| Compound | System | Method | Internuclear distance of the iodine-carbon bond [angstrom] | Shortest I–Cu bond length to the surface [angstrom] | max. I-Cu bond length (adsorbate-substrate) [angstrom] | Height above the topmost non-hydrogen atom of the adsorbate-free surface [angstrom] |
|---|---|---|---|---|---|---|
| clean (111) surface of copper | I atom (bonded to C, and to 2 Cu of the surface) of intact adsorbed EtI, coverage 1.14 per nm² | r2SCAN+rVV10 | 2.23 | 2.71 | 2.76 | 2.4 |